Simulation summary

Within r2SCAN+rVV10, the (101) surface of KSn2Cl5 (space group I4/mcm) (ending in half a plane of Cl over Cl and Sn) is found to have an out-of-plane displacement of outer chlorine atoms (positive away from the slab centre) of 0.01 Å.